Calculated properties

GdFe2B2 (#139), (100) slab, 7.2 Å thick film
functional: vdW-DF-cx+U
total magnetic moment per atom: 1.92 Bohr magnetons per atom

FePdNi2B2 (Fmm2)
functional: r²SCAN
total magnetic moment per atom: 0.47 Bohr magnetons per atom